LAK on r2SCAN geometries predicts that an O atom (bonded to 1 In and 2 Ga; to 1 In and 3 Ga without the defect; 2.60 Å from the defect) at an O vacancy (charge +2; the missing O was bonded to 2 In and 2 Ga; nearest metals Ga at 2.0 Å, Ga at 2.1 Å, In at 2.4 Å, In at 2.5 Å and Ga at 3.2 Å) in a-In-Ga-O (cation ratio In:Ga = 1:1) (remark: such values missed their lab check; a learned potential made the glass) has a quadrupole coupling C_Q of ¹⁷O of 4.64 MHz.
LAK on r2SCAN geometries gives an O atom (bonded to 2 Ga and 2 Zn; 3.91 Å from the defect) at an O vacancy (charge +2; the missing O was bonded to 1 Ga and 2 Zn; nearest metals Zn at 1.8 Å, Ga at 1.9 Å, Zn at 2.2 Å, Ga at 3.1 Å and Zn at 3.4 Å) in a-Ga-Zn-O (cation ratio Ga:Zn = 1:2) (remark: such values missed their lab check; a learned potential made the glass; includes a lasting rearrangement of the glass) a quadrupole coupling C_Q of ¹⁷O of -2.60 MHz.
HSE06 on r2SCAN geometries gives an O atom (bonded to 2 In and 2 Zn; 3.89 Å from the defect) at interstitial H (charge -1; as a hydroxyl; nearest metals Zn at 2.4 Å, Zn at 2.4 Å, In at 2.6 Å, Zn at 2.7 Å and In at 2.9 Å) in a-In-Zn-O (cation ratio In:Zn = 1:5) (remark: such values missed their lab check; a learned potential made the glass; it may ionize in a larger cell; metals trap two of the electrons, and in HSE06 such forms are almost never as stable as charge +1) a quadrupole coupling C_Q of ¹⁷O of 5.00 MHz.
LAK on r2SCAN geometries gives an O atom (bonded to 3 In and 1 Ga; 2.95 Å from the defect) at an O vacancy holding one H (charge +1; as H on metal; the missing O was bonded to 4 In; nearest metals In at 2.2 Å, In at 2.2 Å, In at 2.4 Å, In at 2.6 Å and In at 3.6 Å) in amorphous In-Ga oxide (In:Ga = 2:1) (remark: such values missed their lab check; a learned potential made the glass) a quadrupole coupling C_Q of ¹⁷O of -1.24 MHz.
LAK on r2SCAN geometries gives an O atom (bonded to 1 In and 2 Ga; to 3 Ga without the defect; 2.80 Å from the defect) at an O vacancy (charge +2; the missing O was bonded to 1 In and 2 Ga; nearest metals Ga at 2.0 Å, In at 2.0 Å, Ga at 3.0 Å, Ga at 3.1 Å and Ga at 3.5 Å) in amorphous In-Ga-Zn oxide (In:Ga:Zn = 2:3:1) (remark: such values missed their lab check; a learned potential made the glass) a quadrupole coupling C_Q of ¹⁷O of 5.33 MHz.
HSE06 on r2SCAN geometries predicts that an O atom (bonded to 2 In, 1 Ga and 1 Zn; 2.81 Å from the defect) at an O vacancy holding one H (charge -1; as H on metal; the missing O was bonded to 1 In, 1 Ga and 1 Zn; nearest metals Ga at 1.7 Å, In at 2.2 Å, Zn at 2.4 Å, Zn at 3.1 Å and Zn at 3.2 Å) in a-In–Ga–Zn–O with cation ratio In:Ga:Zn = 1:1:2 (remark: such values missed their lab check; a learned potential made the glass; it may ionize in a larger cell; metals trap two of the electrons, and in HSE06 such forms are almost never as stable as charge +1) has a quadrupole coupling C_Q of ¹⁷O of -1.81 MHz.
LAK on r2SCAN geometries gives an O atom (bonded to 5 In; to 4 In without the defect; 3.98 Å from the defect) at an O vacancy (charge 0; the missing O was bonded to 2 In and 1 Zn; nearest metals Zn at 1.7 Å, In at 2.1 Å, In at 2.5 Å, Zn at 2.7 Å and In at 3.0 Å) in a-In-Zn-O (cation ratio In:Zn = 5:1) (remark: such values missed their lab check; a learned potential made the glass; it may ionize in a larger cell) a quadrupole coupling C_Q of ¹⁷O of -2.98 MHz.
LAK on r2SCAN geometries gives an O atom (bonded to 3 Ga; 2.76 Å from the defect) at an O vacancy holding one H (charge +1; as H on metal; the missing O was bonded to 3 Ga; nearest metals Ga at 2.0 Å, Ga at 2.1 Å, Ga at 2.2 Å, In at 3.5 Å and In at 3.7 Å) in amorphous In-Ga oxide (In:Ga = 1:5) (remark: such values missed their lab check; a learned potential made the glass) a quadrupole coupling C_Q of ¹⁷O of 4.41 MHz.